Relaxed structures from a DFT study of one Ar atom in amorphous InGaZnO4

They can include metastable forms, forms that only their symmetry keeps from distorting, and reference structures, such as a clean host or a free molecule. Many lattices were held, and may come from another functional. Learned potentials proposed many of the starting structures, and made any amorphous part.

A cell of the film with one added Ar (1 Ar, 15 Ga, 15 In, 60 O and 15 Zn atoms), relaxed in r2SCAN+rVV10:
106
Lattice="10.7623 0.0658 0.0979 0.0632 10.8061 0.1781 0.0955 0.1814 10.9394" pbc="T T T"
In 1.655 4.685 0.135
Ga 6.217 9.39 0.225
O 3.777 2.44 0.411
O 7.778 8.495 0.448
O 2.849 10.716 0.427
O 8.854 0.506 0.64
O 1.191 2.8 0.899
O 6.291 2.148 1.002
O 0.201 6.123 0.984
Ga 4.262 0.824 1.089
In 3.861 6.86 1.068
O 0.126 8.838 1.067
Ga 9.284 5.372 1.162
O 9.458 3.596 1.632
O 5.645 10.427 1.617
O 2.998 4.994 1.77
Zn 7.336 7.53 2.061
In 1.689 10.106 2.072
O 5.583 6.897 2.228
Zn 3.331 3.043 2.338
O 2.629 8.143 2.254
O 0.113 0.762 2.363
O 7.104 4.323 2.431
O 3.249 0.954 2.681
O 8.843 6.414 2.686
Ga 6.618 2.544 2.757
In 0.209 2.864 2.827
Zn 10.686 7.525 2.771
In 9.124 10.665 2.804
Zn 5.415 5.296 3.274
O 7.717 9.13 3.29
O 5.001 3.084 3.526
Zn 2.167 5.323 3.527
Zn 6.145 10.208 3.46
O 7.412 1.077 3.647
Ga 8.248 5.022 3.832
O 1.918 3.372 3.89
Zn 3.329 7.975 4.036
O 0.823 6.517 4.137
O 10.111 9.094 4.182
O 3.852 5.935 4.263
O 1.944 9.873 4.271
Ga 3.311 0.232 4.358
O 9.625 3.983 4.451
O 4.691 9.74 4.527
O 6.72 5.054 4.921
Ar 10.355 1.303 5.033
Ga 8.296 8.63 5.028
Zn 5.464 3.544 5.353
O 8.857 6.87 5.44
Ga 0.604 9.447 5.42
Zn 7.45 0.879 5.702
Zn 2.403 2.869 5.731
O 6.544 8.119 5.726
Ga 10.655 6.574 5.79
O 3.341 1.18 5.857
O 3.437 7.964 5.987
Zn 3.803 5.819 6.125
O 8.593 10.054 6.218
Ga 5.018 9.025 6.315
Zn 9.694 3.78 6.384
O 6.5 2.371 6.491
O 3.992 3.695 6.609
In 7.071 6.295 6.579
O 0.563 7.983 6.653
O 5.987 10.576 6.926
O 0.864 2.961 6.951
O 0.738 10.411 7.008
O 8.934 2.123 7.227
O 10.52 5.423 7.194
In 4.782 1.457 7.428
O 2.467 5.677 7.632
O 5.206 6.036 7.566
O 8.025 4.778 7.69
In 2.605 7.7 7.925
In 10.695 1.285 7.952
Ga 7.503 3.027 8.087
Ga 1.138 4.411 8.125
In 7.628 9.738 8.097
O 4.458 8.747 8.209
Ga 10.856 9.134 8.337
O 7.575 7.604 8.396
In 4.285 4.439 8.665
O 3.459 0.983 8.861
O 5.837 3.065 9.004
In 9.22 5.979 8.996
O 9.518 10.27 9.007
In 5.684 7.268 9.26
O 1.701 9.043 9.292
O 2.477 3.689 9.359
O 10.354 7.671 9.482
O 0.702 1.389 9.723
O 10.749 4.6 9.745
Zn 3.532 9.943 9.667
O 6.623 10.701 9.716
O 8.269 2.869 9.882
Ga 2.478 1.905 10.216
O 5.137 5.556 10.388
O 2.495 6.78 10.376
Zn 7.352 1.281 10.608
Ga 0.93 7.772 10.726
O 4.851 8.542 10.737
O 8.116 5.691 10.783
In 10.115 2.554 10.943
In 6.65 4.149 10.925
Zn 9.445 9.737 10.921

A cell of the film (15 Ga, 15 In, 60 O and 15 Zn atoms), relaxed in r2SCAN+rVV10:
105
Lattice="10.7623 0.0658 0.0979 0.0632 10.8061 0.1781 0.0955 0.1814 10.9394" pbc="T T T"
In 1.706 4.637 0.118
In 6.748 4.132 0.241
O 7.666 8.314 0.209
In 9.817 1.98 0.437
O 3.01 10.76 0.369
O 8.626 0.19 0.548
O 3.258 2.52 0.61
O 6.029 2.194 1.005
O 0.427 6.312 0.978
O 0.227 8.949 0.96
Ga 4.324 1.021 1.123
Ga 9.64 5.363 1.129
In 3.848 6.884 1.141
O 10.667 3.771 1.348
O 5.62 10.452 1.534
O 2.929 4.989 1.78
Zn 7.429 7.394 1.899
O 5.708 6.595 2.011
In 1.79 10.168 2.013
O 0.237 0.842 2.119
O 7.423 4.252 2.329
O 2.645 8.202 2.289
O 8.788 2.075 2.505
Zn 3.352 3.056 2.576
O 9.016 6.394 2.597
O 3.362 0.946 2.744
Ga 6.855 2.45 2.728
Zn 10.81 7.665 2.69
In 8.975 10.74 2.806
O 7.616 8.997 3.154
In 10.715 2.775 3.263
Zn 5.382 5.274 3.319
O 5.16 3.241 3.429
Zn 5.966 10.003 3.371
Zn 2.077 5.299 3.534
O 6.947 0.822 3.714
Ga 8.307 5.148 3.832
O 1.832 3.333 3.927
O 10.025 9.231 4
O 0.899 6.676 4.136
O 3.78 5.984 4.225
Zn 3.051 7.973 4.181
O 1.817 9.972 4.278
Ga 3.293 0.167 4.404
O 9.642 4.071 4.544
O 4.565 9.578 4.539
O 6.743 5.062 4.862
Ga 8.226 8.601 4.897
Zn 5.551 3.442 5.311
O 8.835 6.826 5.27
Ga 0.34 9.697 5.361
Zn 7.368 0.786 5.599
Ga 10.643 6.676 5.745
O 6.547 8.072 5.698
O 3.529 1.25 5.79
Zn 2.462 2.851 5.785
Zn 3.84 5.813 6.096
O 3.39 7.94 6.115
O 8.653 10.035 6.087
Ga 5.023 8.956 6.319
Zn 9.735 3.795 6.449
O 6.63 2.354 6.461
O 0.313 8.186 6.524
O 4.078 3.753 6.551
In 7.1 6.259 6.568
O 6.037 10.519 6.873
O 0.719 10.641 6.913
O 0.914 2.998 6.97
O 10.526 5.502 7.136
O 9.018 2.213 7.349
In 4.91 1.407 7.427
O 2.508 5.681 7.571
O 5.244 6.066 7.597
O 8.016 4.804 7.801
In 7.712 9.75 8.036
In 10.735 1.377 8.077
Ga 1.201 4.484 8.09
In 2.829 7.61 8.128
Ga 0.195 9.166 8.145
Ga 7.544 3.032 8.162
O 4.641 8.731 8.248
O 7.692 7.604 8.317
In 4.413 4.388 8.638
O 3.405 0.94 8.71
O 5.822 2.818 8.933
O 9.58 10.332 8.945
In 9.32 6.091 8.971
O 1.8 9.107 9.195
O 2.554 3.68 9.33
In 5.872 7.245 9.339
O 10.391 7.84 9.497
O 0.187 4.824 9.601
O 6.593 10.691 9.632
Zn 3.685 9.939 9.656
O 0.666 1.614 9.91
Ga 2.531 1.832 10.078
O 8.25 2.906 10.107
O 5.316 5.449 10.323
O 2.623 6.812 10.311
Zn 7.151 1.336 10.57
Ga 1.05 7.855 10.667
O 8.397 5.71 10.839
O 4.871 8.489 10.76
Zn 9.424 9.509 10.808
Ga 6.313 9.594 11.123

A cell of the film with one added Ar (1 Ar, 15 Ga, 15 In, 60 O and 15 Zn atoms), relaxed in r2SCAN+rVV10:
106
Lattice="11.1948 -0.2622 -0.1347 -0.2633 10.8024 -0.077 -0.1299 -0.0784 10.6733" pbc="T T T"
O 1.877 1.148 -0.004
O 1.153 4.139 -0.013
Ga 9.351 9.005 -0.027
O 5.054 0.616 0.051
O 10.26 1.828 0.121
O 7.908 10.19 0.124
O 7.183 2.71 0.33
O 3.903 3.089 0.33
O 3.752 6.434 0.409
Zn 8.279 6.34 0.603
Zn 8.501 1.262 0.725
Ga 3.199 8.191 0.729
Zn 6.295 9.056 0.673
Ga 5.513 6.09 0.771
Zn 2.725 4.827 0.867
Ga 0.122 7.446 1.036
Zn 0.252 0.787 1.107
In 10.571 3.804 1.129
In 3.465 1.173 1.362
O 9.777 8.069 1.575
O 6.747 7.311 1.651
O 4.611 8.906 1.673
O 5.62 4.64 1.833
O 8.603 4.864 1.845
O 1.716 8.021 1.785
Ga 7.245 3.574 2.018
O -0.052 5.961 2.248
O 8.748 2.147 2.544
O 0.463 2.821 2.64
O 10.678 10.487 2.694
O 2.88 10.586 2.796
O 2.682 4.96 2.863
Ar 7.372 10.278 2.989
O 3.392 2.413 3.257
O 6.257 2.729 3.383
Zn 9.572 5.665 3.43
Zn 10.4 1.407 3.476
In 1.629 6.73 3.53
Ga 6.885 7.161 3.514
Ga 9.846 8.835 3.518
Ga 4.238 9.167 3.478
Ga 1.844 3.457 3.635
Zn 1.216 10.055 3.574
In 4.77 4.225 3.698
O 8.674 7.371 3.946
O 0.325 8.43 4.166
O 6.347 5.61 4.332
O 5.699 8.236 4.439
O 5.165 -0.143 4.484
Ga 3.813 1.062 4.508
O 3.076 8.012 4.453
In 7.889 2.358 4.602
O 8.964 4.381 4.788
O 0.634 5.882 5.182
O 9.48 9.708 5.227
O 2.252 0.141 5.334
O 9.932 1.829 5.294
O 1.296 3.241 5.393
O 3.719 4.912 5.422
Zn 10.539 3.716 5.68
O 7.641 0.667 5.918
O 4.071 2.072 6.032
In 4.303 6.992 5.966
Zn 0.287 7.663 5.995
In 6.036 9.831 5.982
In 7.472 5.266 6.051
O 6.695 3.234 6.203
Ga 2.517 9.695 6.544
Ga 8.956 8.577 6.613
Ga 9.556 0.576 6.673
In 1.799 4.944 6.721
In 2.086 1.817 6.802
O 9.87 7.028 6.8
O 4.199 9.018 6.869
O 7.156 8.302 6.964
In 4.738 3.843 7.057
O 5.58 5.859 7.17
Ga 6.985 1.802 7.44
O 2.655 6.664 7.375
O 1.03 8.94 7.355
O -0.137 4.514 7.656
O 0.269 1.355 7.873
O 8.772 1.923 7.942
O 9.151 9.961 7.892
O 6.236 0.169 8.037
O 2.767 3.482 8.023
O 8.066 5.306 7.965
O 2.907 0.218 8.054
Zn 6.64 6.908 8.545
O 5.888 2.918 8.65
In 9.955 5.932 8.601
Zn 7.358 9.761 8.738
Zn 1.787 7.536 8.779
In 10.465 2.702 8.902
In 4.326 10.015 8.95
In 0.8 10.476 8.972
Zn 7.516 4.066 9.409
O 5.828 8.581 9.482
Zn 2.203 2.811 9.768
O 8.658 7.417 9.754
O 2.662 8.969 9.834
O 0.323 6.991 9.932
O 9.453 4.31 9.976
O 6.532 5.641 10.105
Ga 5.355 2.308 10.313
O -0.313 9.863 10.562

A cell of the film with one added Ar (1 Ar, 15 Ga, 15 In, 60 O and 15 Zn atoms), relaxed in r2SCAN+rVV10:
106
Lattice="11.1948 -0.2622 -0.1347 -0.2633 10.8024 -0.077 -0.1299 -0.0784 10.6733" pbc="T T T"
O 5.065 0.586 0.046
O 1.143 3.96 0.026
O -0.099 10.034 0.009
O 10.198 1.847 0.164
O 7.865 10.242 0.243
O 3.922 3.083 0.319
O 3.754 6.353 0.302
O 9.511 7.637 0.306
O 7.141 2.787 0.371
Ga 0.125 7.417 0.633
Ga 3.169 8.102 0.637
Ga 9.484 9.437 0.691
Zn 8.418 1.327 0.779
Zn 2.74 4.75 0.833
Ga 5.521 6.143 0.782
Zn 8.287 6.288 0.813
Zn 6.315 9.023 0.753
Zn 0.465 1.022 0.911
In 10.515 3.908 1.055
In 3.453 1.13 1.347
O 1.615 8.049 1.578
O 4.573 8.753 1.597
O 6.777 7.312 1.697
O 5.609 4.727 1.885
O 8.614 4.78 1.94
O -0.123 6.131 1.975
Ga 7.191 3.592 2.097
O 9.652 9.984 2.464
O 8.538 2.031 2.604
Ar 6.443 0.215 2.718
O 0.952 1.227 2.774
O 2.518 4.786 2.791
O 3.056 10.52 2.816
O 11 3.318 2.99
Zn 10.265 1.312 3.234
O 3.38 2.364 3.187
In 1.545 6.694 3.297
Ga 1.58 3.128 3.421
Ga 4.243 9.069 3.447
O 6.196 2.911 3.525
Zn 1.162 10.256 3.476
In 4.565 4.239 3.631
Zn 9.826 5.432 3.564
Ga 6.932 7.211 3.558
O 8.772 7.207 3.806
Ga 9.764 8.769 3.848
O 0.388 8.586 4.084
O 5.991 8.653 4.15
O 3.266 7.646 4.173
Ga 3.68 1.012 4.488
O 6.062 5.897 4.532
In 7.837 2.312 4.65
O 8.843 4.311 4.9
O 0.434 5.908 4.914
O 4.294 10.284 5.014
O 9.866 1.582 5.178
O 2.089 0.188 5.315
O 1.27 3.083 5.293
O 3.654 4.798 5.417
Zn 10.503 3.421 5.454
O 9.407 9.596 5.45
O 7.516 0.589 5.896
In 4.254 6.816 5.909
Zn 0.541 7.69 5.938
O 4.036 2.035 5.978
In 7.351 5.258 6.082
In 6.063 9.664 6.05
O 6.685 3.206 6.28
In 1.689 4.829 6.417
Ga 2.794 9.804 6.417
Ga 9.494 0.433 6.647
In 2.03 1.758 6.791
O 10.118 7.043 6.812
O 7.168 7.996 6.834
Ga 8.964 8.415 6.827
O 2.313 6.681 6.932
In 4.677 3.723 7.042
O 4.251 8.711 7.022
O 1.208 9.062 7.241
O 5.417 5.727 7.301
Ga 6.954 1.728 7.448
O -0.165 4.267 7.48
O 0.256 1.224 7.9
O 8.762 1.79 7.898
O 2.694 3.503 7.926
O 3.082 0.228 7.985
O 8.058 5.509 7.979
O 9.076 9.865 7.995
O 6.28 0.082 8.085
In 10.119 5.657 8.35
Zn 6.463 6.902 8.499
Zn 1.885 7.559 8.523
O 5.91 2.888 8.671
In 10.451 2.544 8.869
In 0.907 10.367 8.937
Zn 7.427 9.859 8.957
In 4.369 9.956 8.97
Zn 7.477 4.146 9.381
O 5.95 8.56 9.522
O 0.45 6.842 9.604
Zn 2.284 2.822 9.662
O 2.678 8.892 9.733
O 9.452 4.25 9.84
O 6.662 5.765 10.172
Ga 5.36 2.276 10.32
O 1.923 1.045 10.446

A cell of the film with one added Ar (1 Ar, 15 Ga, 15 In, 60 O and 15 Zn atoms), relaxed in r2SCAN+rVV10:
106
Lattice="11.1948 -0.2622 -0.1347 -0.2633 10.8024 -0.077 -0.1299 -0.0784 10.6733" pbc="T T T"
O 9.371 7.31 -0.052
O 7.985 10.184 0.021
O 1.179 4.007 0.061
O 10.282 1.781 0.247
O 5.271 0.053 0.381
O 7.147 2.461 0.356
O -0.161 9.504 0.354
Ga 5.244 6.807 0.494
Ga 0.01 7.519 0.585
Zn 8.556 1.128 0.806
Ar 4.684 4.035 0.836
Zn 2.245 5.409 0.838
Zn 8.06 6.238 0.85
Zn 6.242 9.395 0.754
Ga 2.919 8.599 0.857
Ga 9.093 8.95 0.891
Zn 0.272 0.598 1.118
In 10.514 3.883 1.051
In 3.393 0.913 1.177
O 1.7 7.416 1.487
O 4.613 8.38 1.593
O 7.439 8.041 1.681
O 8.506 4.64 1.852
O 10.867 5.911 1.918
Ga 7.333 3.248 2.022
O 2.699 9.957 2.219
O 5.664 6.072 2.251
O 9.518 9.855 2.49
O 8.42 1.804 2.706
O 2.551 4.822 2.808
O 0.847 1.077 2.928
O 3.337 2.162 2.996
O 11.062 3.255 2.971
Zn 10.251 1.303 3.336
Ga 6.838 7.122 3.344
Ga 4.244 9.028 3.348
Ga 1.662 3.066 3.402
O 6.118 3.153 3.387
Zn 9.652 5.467 3.439
In 1.45 6.683 3.452
In 4.699 4.716 3.594
Zn 1.199 10.182 3.581
Ga 9.672 8.715 3.924
O 8.654 7.142 3.991
O 5.139 -0.137 4.084
O 0.305 8.543 4.158
O 3.137 7.825 4.312
O 5.832 8.385 4.259
Ga 4.021 1.222 4.469
In 7.748 2.36 4.681
O 8.95 4.269 4.8
O 6.207 5.914 4.767
O 0.504 5.835 5.098
O 2.536 0.126 5.193
O 9.806 1.623 5.246
O 1.409 3.039 5.304
Zn 10.641 3.455 5.385
O 3.708 4.875 5.441
O 9.277 9.656 5.508
In 6.102 9.75 5.759
In 4.31 6.915 5.924
O 7.197 0.761 5.952
O 4.276 2.077 6.054
In 7.686 5.363 6.073
Zn 0.497 7.554 6.128
O 6.865 3.374 6.331
In 1.774 4.832 6.541
Ga 2.587 9.695 6.494
Ga 9.937 0.444 6.708
O 9.891 6.918 6.742
In 2.267 1.745 6.817
O 4.322 8.994 6.775
Ga 9.055 8.492 6.964
In 4.81 3.89 7.105
O 2.366 6.763 7.108
O 0.95 9.15 7.104
O 7.231 8.667 7.35
O 5.329 5.921 7.443
Ga 7.02 1.835 7.485
O -0.198 4.273 7.524
O 0.365 1.297 7.779
O 3.031 0.119 8.01
O 8.811 1.455 7.998
O 2.762 3.526 7.953
O 7.995 5.645 8.078
O 9.674 9.818 8.129
In 10.081 5.678 8.479
O 6.278 0.374 8.615
Zn 6.498 6.978 8.586
O 6.041 2.984 8.692
Zn 7.791 10.216 8.76
In 10.469 2.493 8.901
In 4.344 9.798 8.943
Zn 2.353 7.016 8.991
In 0.705 10.173 8.992
Zn 7.38 4.232 9.453
O 0.493 6.748 9.634
Zn 2.226 2.775 9.738
O 9.377 4.118 9.82
O 5.519 8.217 9.783
O 2.505 8.96 9.77
Ga 5.644 1.597 10.02
O 3.862 1.945 10.186
O 6.481 5.764 10.307
O 1.542 0.89 10.486
O 3.408 6.369 10.518

A cell of the film with one added Ar (1 Ar, 15 Ga, 15 In, 60 O and 15 Zn atoms), relaxed in r2SCAN+rVV10:
106
Lattice="11.1948 -0.2622 -0.1347 -0.2633 10.8024 -0.077 -0.1299 -0.0784 10.6733" pbc="T T T"
O 9.383 7.567 0.014
O 7.824 10.239 0.102
O 10.345 1.759 0.209
O 4.199 2.787 0.203
O 5.08 0.228 0.25
O 7.194 2.569 0.28
O 0.428 9.546 0.321
Ga 5.096 6.699 0.371
Ga 0.03 7.622 0.548
Zn 5.99 9.412 0.639
Zn 8.588 1.227 0.726
Zn 8.055 6.294 0.668
Zn 2.323 5.342 0.803
Ga 2.647 8.89 0.843
Zn 0.394 0.642 1.034
In 10.51 3.98 1.036
Ga 8.758 8.945 1.072
In 3.425 1.165 1.317
O 1.784 7.364 1.382
O 4.43 8.434 1.502
O 7.219 7.965 1.636
O 8.464 4.794 1.809
Ga 7.327 3.372 1.949
O 10.818 6.032 1.9
O 5.443 5.957 2.084
O 2.66 10.123 2.275
O 9.654 9.778 2.421
O 8.566 2.043 2.61
O 2.504 4.798 2.732
O 0.866 1.189 2.881
Ar 6.909 10.57 2.925
O -0.121 3.654 3.09
O 3.378 2.287 3.184
Ga 6.697 7.002 3.249
Zn 10.312 1.506 3.32
O 6.107 3.023 3.26
Ga 4.117 8.949 3.312
Ga 1.642 3.139 3.437
In 4.616 4.532 3.44
Zn 9.55 5.561 3.416
In 1.374 6.686 3.369
Zn 1.111 10.265 3.595
O 8.548 7.228 3.933
Ga 9.666 8.72 3.952
O 0.294 8.583 4.167
O 4.621 10.499 4.235
O 2.99 7.806 4.272
O 5.66 8.195 4.316
O 6.266 5.65 4.477
Ga 3.929 1.191 4.588
In 7.754 2.416 4.639
O 8.924 4.336 4.797
O 0.502 5.872 5.083
O 9.79 1.678 5.231
O 2.371 0.215 5.257
O 1.36 3.087 5.325
Zn 10.595 3.555 5.41
O 3.698 4.867 5.359
O 9.268 9.706 5.505
In 4.231 6.932 5.81
In 6.048 9.698 5.763
O 7.148 0.748 5.895
In 7.557 5.388 6.041
O 4.245 2.057 6.138
Zn 0.509 7.599 6.104
O 6.832 3.357 6.297
In 1.782 4.872 6.515
Ga 2.554 9.757 6.495
Ga 9.892 0.506 6.723
O 9.891 6.989 6.705
O 4.256 9.003 6.776
In 2.199 1.815 6.872
In 4.796 3.923 7.029
Ga 9.039 8.547 6.975
O 2.392 6.773 7.091
O 0.945 9.179 7.127
O 5.497 5.962 7.168
O 7.196 8.658 7.324
Ga 6.969 1.812 7.453
O -0.168 4.297 7.508
O 0.338 1.308 7.815
O 3.024 0.192 8.03
O 8.792 1.558 7.977
O 2.795 3.574 7.971
O 8.009 5.632 8.036
O 9.595 9.88 8.154
In 10.083 5.684 8.388
Zn 6.483 6.99 8.521
O 6.271 0.416 8.638
O 5.949 3 8.639
Zn 7.769 10.28 8.807
In 10.533 2.553 8.926
In 4.359 9.826 8.875
Zn 2.316 6.996 9.003
In 0.836 10.236 8.997
Zn 7.367 4.208 9.408
O 0.416 6.82 9.58
O 5.455 8.184 9.729
O 2.605 8.906 9.68
Zn 2.445 2.995 9.837
O 9.368 4.166 9.821
Ga 5.533 1.821 10.093
O 6.451 5.763 10.208
O 3.439 5.991 10.246
O 1.782 1.072 10.471
O 0.957 3.989 10.628

A cell of the film (15 Ga, 15 In, 60 O and 15 Zn atoms), relaxed in r2SCAN+rVV10:
105
Lattice="11.1948 -0.2622 -0.1347 -0.2633 10.8024 -0.077 -0.1299 -0.0784 10.6733" pbc="T T T"
O 1.871 1.15 0.009
O 1.151 4.125 -0.023
Ga 9.347 8.994 0.01
O 5.048 0.62 0.051
O 10.221 1.845 0.147
O 7.906 10.168 0.211
O 3.904 3.093 0.34
O 7.183 2.707 0.353
O 3.757 6.43 0.394
Zn 8.297 6.296 0.602
Ga 3.205 8.188 0.714
Zn 6.322 9.074 0.704
Zn 8.473 1.227 0.796
Ga 5.524 6.11 0.761
Zn 2.732 4.82 0.856
Ga 0.135 7.434 1.026
Zn 0.234 0.806 1.113
In 10.58 3.812 1.123
In 3.466 1.17 1.37
O 6.785 7.304 1.634
O 9.802 8.054 1.59
O 4.629 8.908 1.63
O 5.625 4.676 1.846
O 1.725 8.021 1.771
O 8.624 4.815 1.868
Ga 7.221 3.577 2.03
O -0.033 5.954 2.235
O 8.669 2.006 2.613
O 0.413 2.82 2.662
O 10.698 10.474 2.691
O 2.903 10.569 2.789
O 2.669 4.943 2.855
O 3.366 2.407 3.26
O 6.227 2.788 3.41
Ga 4.314 9.21 3.437
Zn 10.37 1.363 3.5
Zn 9.623 5.636 3.453
In 1.653 6.737 3.521
Ga 6.927 7.186 3.497
Ga 9.864 8.819 3.513
Ga 1.815 3.446 3.635
Zn 1.238 10.055 3.564
In 4.732 4.262 3.691
O 8.714 7.329 3.944
O 0.363 8.435 4.18
O 5.843 8.399 4.325
O 5.221 -0.07 4.433
O 6.233 5.727 4.393
O 3.203 7.948 4.363
Ga 3.827 1.075 4.515
In 7.847 2.301 4.603
O 8.919 4.364 4.782
O 0.602 5.865 5.138
O 9.428 9.701 5.174
O 2.273 0.136 5.332
O 9.928 1.825 5.317
O 1.278 3.228 5.396
O 3.688 4.895 5.435
Zn 10.496 3.709 5.69
O 7.652 0.668 5.949
In 4.306 6.973 5.949
In 6.062 9.84 5.937
In 7.434 5.252 6.038
Zn 0.324 7.65 6.006
O 4.061 2.064 6.054
O 6.679 3.222 6.214
Ga 8.946 8.575 6.575
Ga 2.527 9.718 6.569
Ga 9.549 0.602 6.708
In 1.776 4.935 6.697
In 2.074 1.815 6.804
O 9.895 7.051 6.799
O 4.212 9.019 6.825
O 7.149 8.284 6.95
In 4.722 3.83 7.069
O 5.54 5.85 7.2
O 2.574 6.712 7.286
O 1.022 8.977 7.357
Ga 6.981 1.8 7.463
O -0.153 4.518 7.651
O 0.266 1.362 7.897
O 8.055 5.322 7.945
O 9.136 9.956 7.87
O 6.247 0.159 8.044
O 8.767 1.941 7.971
O 2.749 3.493 8.025
O 2.919 0.23 8.072
Zn 6.641 6.901 8.542
In 9.945 5.949 8.589
O 5.887 2.919 8.665
Zn 7.361 9.723 8.726
Zn 1.775 7.547 8.759
In 10.469 2.717 8.924
In 4.344 10.013 8.953
In 0.802 10.477 8.987
Zn 7.521 4.062 9.394
O 5.848 8.581 9.493
Zn 2.213 2.798 9.766
O 8.666 7.412 9.77
O 2.669 8.962 9.815
O 0.33 6.988 9.921
O 9.447 4.34 9.977
O 6.542 5.63 10.103
Ga 5.36 2.309 10.328
O -0.337 9.885 10.563

A cell of the film (15 Ga, 15 In, 60 O and 15 Zn atoms), relaxed in r2SCAN+rVV10:
105
Lattice="11.1948 -0.2622 -0.1347 -0.2633 10.8024 -0.077 -0.1299 -0.0784 10.6733" pbc="T T T"
O 10.339 1.717 0.228
O 4.215 2.774 0.19
O 9.385 7.612 0.193
O 7.796 10.223 0.153
O 5.086 0.216 0.253
O 7.204 2.577 0.292
Ga 5.093 6.71 0.397
O 0.514 9.518 0.378
Ga 0.03 7.593 0.589
Zn 8.567 1.201 0.743
Zn 5.968 9.428 0.697
Zn 2.331 5.303 0.8
Zn 8.068 6.288 0.753
Ga 2.595 8.896 0.825
Zn 0.437 0.641 1.015
In 10.527 3.94 1.046
Ga 8.699 8.988 1.214
In 3.453 1.155 1.313
O 1.798 7.331 1.383
O 4.407 8.392 1.47
O 7.165 8.016 1.726
O 8.473 4.731 1.844
O 10.853 5.959 1.916
Ga 7.321 3.313 1.991
O 5.447 5.938 2.11
O 2.706 10.109 2.275
O 9.5 9.888 2.583
O 8.435 1.856 2.655
O 2.475 4.748 2.727
O 0.874 1.132 2.885
O 11.02 3.271 2.957
O 3.383 2.259 3.173
Zn 10.239 1.308 3.289
O 6.085 3.012 3.299
Ga 6.71 6.963 3.285
Ga 4.179 8.97 3.273
Ga 1.609 3.047 3.424
In 4.592 4.507 3.438
Zn 9.606 5.502 3.45
In 1.421 6.673 3.372
Zn 1.178 10.231 3.603
O 8.582 7.18 3.931
Ga 9.663 8.702 4.016
O 4.916 10.574 3.967
O 0.292 8.578 4.135
O 3.03 7.848 4.272
O 5.68 8.171 4.327
Ga 4.101 1.157 4.514
O 6.263 5.632 4.521
In 7.744 2.332 4.651
O 8.942 4.273 4.81
O 0.524 5.862 5.067
O 2.558 0.145 5.189
O 9.805 1.595 5.223
O 1.37 3.042 5.317
Zn 10.604 3.444 5.395
O 3.702 4.862 5.358
O 9.268 9.657 5.582
In 6.152 9.666 5.702
In 4.267 6.918 5.809
O 7.181 0.715 5.942
O 4.306 2.039 6.081
In 7.588 5.337 6.056
Zn 0.542 7.573 6.109
O 6.867 3.315 6.312
In 1.791 4.84 6.499
Ga 2.617 9.712 6.478
Ga 9.924 0.47 6.744
O 9.933 6.957 6.725
O 4.336 9.005 6.737
In 2.265 1.764 6.808
In 4.827 3.897 7.017
O 2.397 6.752 7.093
Ga 9.081 8.502 7.058
O 0.976 9.187 7.075
O 5.504 5.938 7.193
O 7.235 8.649 7.368
Ga 7.014 1.795 7.494
O -0.145 4.248 7.498
O 0.385 1.272 7.793
O 2.824 3.526 7.932
O 3.07 0.163 8.004
O 8.839 1.516 7.998
O 8.028 5.615 8.052
O 9.654 9.834 8.234
In 10.111 5.621 8.384
Zn 6.492 6.972 8.542
O 5.975 2.998 8.649
O 6.309 0.417 8.681
In 10.582 2.514 8.943
In 4.398 9.804 8.869
Zn 7.787 10.224 8.85
Zn 2.319 6.969 9.013
In 0.861 10.212 8.976
Zn 7.377 4.209 9.458
O 0.395 6.824 9.597
O 5.484 8.189 9.745
O 2.617 8.886 9.652
Zn 2.479 2.973 9.801
O 9.391 4.131 9.829
Ga 5.557 1.806 10.094
O 6.487 5.787 10.257
O 3.453 5.963 10.25
O 1.808 1.049 10.448
O 0.966 3.943 10.6
